Simulation summary

HSE06 (relaxed in HSE06) gives interstitial H in amorphous Ga-Zn oxide (Ga:Zn = 1:5) (150-atom sample no. 2) (remark: a learned potential made the glass; the activation energy is too high, to judge by measurements) a percolation threshold energy for long-range hopping above the most stable site, charge state +1 of 1.69 eV.